DFT results

C16H20FNO2 in P1, #1 was studied in r²SCAN + spin-orbit coupling, where its valence-band spin splitting equals 0.00 meV and its spin-orbit-induced spin splitting in the conduction band equals 0.00 meV.
Within r²SCAN + spin-orbit coupling, BaLaCuTeSeS in Pnma, #62 is found to have a valence-band spin splitting of 0.00 meV, a spin-splitting parameter α of the valence band of 0.00 eV Å, a spin-orbit-induced spin splitting in the conduction band of 0.00 meV and a spin-splitting coefficient αCB of 0.00 eV Å.
Within r²SCAN + spin-orbit coupling, C24H20N2O12 in P-1, #2 is found to have a valence-band spin splitting of 0.00 meV, a spin-splitting parameter α of the valence band of 0.00 eV Å, a spin-orbit-induced spin splitting in the conduction band of 0.00 meV and a spin-splitting coefficient αCB of 0.00 eV Å.
Within r²SCAN + spin-orbit coupling, Mg5O(OH)8 in P-3m1, #164 is found to have a valence-band spin splitting of 0.00 meV, a spin-splitting parameter α of the valence band of 0.00 eV Å, a spin-orbit-induced spin splitting in the conduction band of 0.00 meV and a spin-splitting coefficient αCB of 0.00 eV Å.
Within r²SCAN + spin-orbit coupling, SrHfV2O8 in C2/m is found to have a valence-band spin splitting of 0.00 meV, a spin-splitting parameter α of the valence band of 0.00 eV Å, a spin-orbit-induced spin splitting in the conduction band of 0.00 meV and a spin-splitting coefficient αCB of 0.00 eV Å.
C7H4CdN4O3 in P21/c was studied in r²SCAN + spin-orbit coupling, where its valence-band spin splitting equals 0.00 meV, its spin-splitting parameter α of the valence band equals 0.00 eV Å, its spin-orbit-induced spin splitting in the conduction band equals 0.00 meV and its spin-splitting coefficient αCB equals 0.00 eV Å.
Within r²SCAN + spin-orbit coupling, Rb3CaPb2Br9 in P-3m1 is found to have a valence-band spin splitting of 0.00 meV, a spin-splitting parameter α of the valence band of 0.00 eV Å, a spin-orbit-induced spin splitting in the conduction band of 0.00 meV and a spin-splitting coefficient αCB of 0.00 eV Å.
Within r²SCAN + spin-orbit coupling, RaHf(AsO4)2 in C2/m, #12 is found to have a valence-band spin splitting of 0.00 meV, a spin-splitting parameter α of the valence band of 0.00 eV Å, a spin-orbit-induced spin splitting in the conduction band of 0.00 meV and a spin-splitting coefficient αCB of 0.00 eV Å.
Within r²SCAN + spin-orbit coupling, CuAsCl in R-3m, #166 is found to have a valence-band spin splitting of 0.00 meV, a spin-splitting parameter α of the valence band of 0.00 eV Å, a spin-orbit-induced spin splitting in the conduction band of 0.00 meV and a spin-splitting coefficient αCB of 0.00 eV Å.
Within r²SCAN + spin-orbit coupling, ordered LiTa0.75Nb0.25O3 in R3, #146 is found to have a valence-band spin splitting of 24 meV, a spin-splitting parameter α of the valence band of 0.24 eV Å, a spin-orbit-induced spin splitting in the conduction band of 64 meV and a spin-splitting coefficient αCB of 0.24 eV Å.
Ra2ScPaO6 in Fm-3m, #225 was studied in r²SCAN + spin-orbit coupling, where its valence-band spin splitting equals 0.00 meV, its spin-splitting parameter α of the valence band equals 0.00 eV Å, its spin-orbit-induced spin splitting in the conduction band equals 0.00 meV and its spin-splitting coefficient αCB equals 0.00 eV Å.
Cs2RbH3 in I4/mmm, #139 was studied in r²SCAN + spin-orbit coupling, where its valence-band spin splitting equals 0.00 meV, its spin-splitting parameter α of the valence band equals 0.00 eV Å, its spin-orbit-induced spin splitting in the conduction band equals 0.00 meV and its spin-splitting coefficient αCB equals 0.00 eV Å.